First-principles data

When cesium rubidium palladium selenide (CsRbPdSe2) (C2/m, #12) (C2/m order with 36% unlike pairs) is calculated with PET-OMat-S (machine-learned potential), the energy relative to the C2/m order with 71% unlike pairs is -3.063 meV/atom.